magnesium hexafluoroantimonate (space group P-1) by HSE06 => high-frequency dielectric constant 2.07, refraction index 1.44, optical birefringence 0.005, reflectance R (hν < Eg) 0.032, high-frequency polarizability α∞ 11.9 Å³ per formula unit
eldfellite (sodium iron(III) sulfate) by r2SCAN+U and HSE06 => high-frequency dielectric constant 2.84, ionic contribution to the dielectric constant 6.00, refraction index 1.69, optical birefringence 0.118, reflectance R (hν < Eg) 0.065, high-frequency polarizability α∞ 13.4 Å³ per formula unit